| Compound | Symmetry | Method | Result |
|---|---|---|---|
| NiCu3Be4 | I4/mmm, no. 139 | DFT-r2SCAN | spectral width of the hyperbolic region 0.00 eV; chroma √(a*² + b*²) 15; CIE L* 89; a* 4; CIELAB yellow-blue coordinate b* 15; smallest eigenvalue of the plasma frequency tensor 8.28 eV |
| Pd5B | P2_1/c, no. 14 | DFT-r2SCAN | density 10.86 g/cm3; ΔE vs. competing phases -3 meV/atom; cohesive energy Ec 4.68 eV per atom; N(EF) 0.31 per eV per atom |
| AgZn2InS4 | I-42m, no. 121 | DFT-r2SCAN | heat of formation -0.76 eV per atom |
| Sc3Se4(1 1 0) | Pm-3m, no. 221 | r2SCAN+rVV10 | electron work function 3.78 eV |